Computed values

Calculations on the monoclinic Ni-Fe compound NiFe(100) surface (C2/m, No. 12) (thickness t = 8.2 Å) with GGA-PBE yield a total magnetic moment per atom of 1.70 μ_B/atom.